DFT results

At the r2SCAN on HSE06 geometries level, Fe replacing Sn (FeSn) in tetragonal rutile SnO$_{2}$ (charge -1, spin 5/2, about D2h symmetry, nucleus: Sn with 6 O at 2.04 to 2.09 Å, 3.16 Å from the atom with the most spin, mean of 2 alike) (remark: the isotropic part lacks core polarization) shows an isotropic ¹¹⁹Sn hyperfine coupling a of -15.2 MHz and an axial ¹¹⁹Sn hyperfine coupling b (A∥ = a + 2b) of -0.96 MHz.